Within r2SCAN, Ir on the Nb site in ζ-Nb2O5 is found to have a Bader charge of the Ir atom in charge state -2 of 1.73 e. Mo diffusion along the Σ11 (113)[1-10] symmetric tilt grain boundary in fcc Rh was studied in RPBE (remark: the same calculation in r2SCAN missed its lab check), where its diffusion barrier of the Mo_RhV_Rh pair along [1-10] equals 0.97 eV and its diffusion barrier of the Mo_RhV_Rh pair along [33-2] equals 1.85 eV. Within r²SCAN ΔSCF on r²SCAN+rVV10 geometries, an O atom (in C5H7CuO2; bonded to C and Cu) of the adsorbed product of the step Cu(acac)2 → Cu(acac)* + acac* on bare W(110) (coverage 0.88 per nm²) (remark: not checked against measurements; the product may have lower forms) is found to have a work-function-corrected O 1s binding energy shift vs. O with 2 bonded H neighbours in H2O vapour (Φ of the adsorbate-free surface added) of -3.71 eV, an O 1s binding-energy shift excluding final-state relaxation, with the pre-adsorption surface work function added (reference: O bonded to 2 H in gas-phase H2O) of 1.39 eV and a final-state (FS) term of the O 1s CLS (ref. O bound to 2 H in H2O gas, adsorbate-free surface WF added) of -5.10 eV. Within r²SCAN+rVV10, the reaction O-H* + Mn(EtCp)2 → O-Mn(EtCp)* + EtCpH (first ligand exchange) on hydroxylated α-Al2O3(0001), with 15.3 bridging OH per nm² (1.37 nm² cell) (remark: crowded by its periodic images) is found to have a ΔE_ZPE of the intrinsic activation barrier (adsorbed state → TS) of -0.16 eV.